Computed values

Task: estimate the PBEsol+U result for TiO₂ in Fd3̄m, no. 227 (remark: doubtful: it includes the strain energy of another functional's geometry).
Answer: total-energy difference E − E_P3121 -8.86 meV per atom

Q: What does PET-OMat-S (machine-learned potential) give for trigonal Se in P3221 (remark: doubtful: it includes the strain energy of another functional's geometry)?
A: The total-energy difference E − E_P3121 is -1.20 meV per atom.